Computed values

Ge<sub>2</sub>PBr, isolated sheet, +1% equibiaxial in-plane strain / HSEsol / computed electronic band gap: 1.68 eV